Calculations on Rb2KZnCl5 (#140) with r²SCAN + SOC yield a hole-band spin splitting of 0.00 meV, a VB spin-splitting coefficient α of 0.00 eV Å, a conduction-band spin splitting of 0.00 meV and a spin-splitting strength α in the conduction band of 0.00 eV Å.

Calculations on La3Bi2Se (P-3m1) with r²SCAN+rVV10 (remark: metallic, and in good metals electrons carry most of the heat) yield a ratio of bulk modulus to shear modulus of 1.78, a longitudinal sound velocity of 3.70 km/s, a vt of 2.10 km/s, a vm of 2.33 km/s, a Debye temp. of 216 K and a theoretical minimum κL of 0.42 W m-1 K-1.